DFT results

AlGdO₃ perovskite, transition: Néel by HSE06 fit to orders, Monte Carlo => Néel temperature from HSE06 energy mapping 5 K [observed: Néel temperature 3.87 K]